According to DFT (r2SCAN), the (100) WYN2 surface (Pnma, orthorhombic) (outermost layer N, subsurface N) has a workfunction of 4.59 eV.

At the DFT (r2SCAN) level, the (010) VTiMnSe2S2 surface (Cm, monoclinic) (outermost layer VTiMnSe2S2, subsurface VTiMnSe2S2) shows a workfunction of 5.15 eV.

According to hybrid DFT (HSE06), the F–Ta complex (F_O–Ta_Hf) in ordered Hf0.5Zr0.5O2 (Pc, monoclinic) (alloy in an ordered configuration) has a net spin moment at charge +2 of 0 Bohr magnetons, a net spin moment at charge +1 of 1 Bohr magnetons and a net spin moment at charge -2 of 0 Bohr magnetons.

At the r²SCAN+rVV10 with HSE06 band edges level, Sb vacancy in CdGaSbS (R3m) (remark: further charges may be stable) shows a transition level ε(+/-) measured from the VBM of 0.24 eV and a transition level ε(+/-) measured down from the CBM of 0.67 eV.

At the DFT (r2SCAN) level, Mg on Al's site next to Zr on Al's site in wurtzite AlN (P63mc) shows an association energy (Mg_Al⁰ + Zr_Al⁺ -> (Mg_Al–Zr_Al)⁺, positive means attraction) of 0.19 eV, an association energy (Mg_Al⁻ + Zr_Al⁺ -> (Mg_Al–Zr_Al)⁰, positive means attraction) of 0.62 eV and an association energy (Mg_Al⁻ + Zr_Al⁰ -> (Mg_Al–Zr_Al)⁻, positive means attraction) of 0.16 eV.

At the r²SCAN+U level, Sr6MnInB6O18 (P-1, triclinic) shows a formation enthalpy of -2.95 eV/atom.

According to DFT (r2SCAN), a chemically disordered alloy of (Sr0.25Ca0.75)2CuO3 (Immm, orthorhombic) has a mixing enthalpy of 11.6 meV/atom, an alloy interaction parameter of 0.186 eV per shared site, a spin magnetisation per atom of 0.00 μ_B/atom, a crystallographic density D_x of 4.61 g/cm³ and an excess volume over the linear Vegard interpolation between end members of 0.2 %.

At the DFT (r2SCAN) level, the (101) Sr4CN4 surface (Pnma, orthorhombic) (outermost layer Sr, subsurface N, N (out of CN), Sr, C (out of CN) and 2 N) shows a filled surface-state level above E_v of 0.17 eV, an E_CBM − E_SS (lowest unoccupied surface state) of 0.73 eV and a direction-averaged surface stress (tensile positive) of 0.6 N/m.

At the DFT (r2SCAN) level, the (101) surface of MnAu4 (I4/m) (ending in Au over Mn) shows a workfunction of 4.63 eV.

According to hybrid DFT (HSE06), the (100) surface of AlCrTaO6 (P42nm) (ending in 3 O over AlCrTa, from the bulk band edges) has a valence band maximum below the vacuum level of 7.48 eV.

At the DD-RSH-CAM level, a Ru interstitial in Dy2O3 (dysprosia) (Ia-3, cubic) (remark: further charges may be stable; 4f levels left out) shows a transition level ε(4+/3+) measured from the VBM of 1.52 eV, a transition level ε(4+/3+) measured down from the CBM of 5.39 eV, a transition level ε(3+/2+) measured from the VBM of 2.50 eV, a transition level ε(3+/2+) measured down from the CBM of 4.41 eV, a transition level ε(2+/+) measured from the VBM of 4.62 eV and a transition level ε(2+/+) measured down from the CBM of 2.29 eV.

According to hybrid DFT (HSE06), F on O's site in Li8TaNb7O24 (R3) (site 9b at 0.02 0.67 0.22) (remark: further charges may be stable) has a zero-phonon line (ZPL) for hole capture at q = 0 of 4.28 eV, a lattice reorganization energy λ (h⁺ capture, initial q = 0) of 0.57 eV, a mean phonon energy E_ph for capture of a hole by the 0 charge state of 86 meV, a lower-bound Huang-Rhys factor for capture of a hole by the defect with charge 0 of 6.7, a classical hole capture barrier from the configuration coordinate diagram (initial charge 0) of 5.95 eV and a PL band maximum ħω_max for radiative capture of a VBM hole in charge state 0 of 3.70 eV.

At the hybrid DFT (HSE06) level, the (010) surface of MgB12C2 (Imma) (ending in half a plane of Mg over BC, from the bulk band edges) shows a conduction band minimum below the vacuum level of 2.68 eV.

At the r²SCAN+rVV10 with HSE06 band edges level, Sr-site Li in SrRa2Se3 (P-3m1, trigonal) (remark: further charges may be stable) shows a ZPL energy for electron capture by the 0 charge state of 2.22 eV, a Franck–Condon shift for electron capture at charge 0 of 0.50 eV, an average phonon energy for electron capture in charge state 0 of 17 meV, a lower bound to the Huang-Rhys S factor for electron capture at a centre in charge state 0 of 29.9, a classical CC-diagram barrier to nonradiative electron trapping by a defect of charge 0 of 1.47 eV and an E_em (radiative e⁻ capture, initial charge 0) of 1.72 eV.

At the r²SCAN+rVV10 level, the (100) Bi4Pt3La3 surface (I-43d, cubic) (outermost layer half a layer of La2Pt2, subsurface 2 Bi) shows a workfunction of 3.85 eV.

According to DD-RSH-CAM, a H interstitial in CuBS2 (I-42d, tetragonal) has a transition level ε(+/-) measured from the VBM of 1.38 eV and a transition level ε(+/-) measured down from the CBM of 1.74 eV.